{"formula": "Ge", "sg": "Fd-3m", "case": "ordered alloy with B on 1 of 16 Ge sites, electrically neutral F-43m cell of Ge15B, tensile test along [111], fully relaxed apart from the imposed strain", "xc": "RPBE", "true tensile stress at 17.5% strain [GPa]": 10.3}
{"formula": "bare Mo(110)", "case": "ordered monolayer of the carboxylic acid C19H38O2 (R-COOH → RCOO* + ½ H2, R = octadecyl)", "xc": "r2SCAN+rVV10 on rev-vdW-DF2 geometries", "remark": "this kind of calculation missed its lab check; at one density or more, a carboxylate has bent over, and binds through its carbon too", "packing density with the lowest energy per molecule among 3.58, 4.09 and 4.77 [molecules/nm²]": 3.58}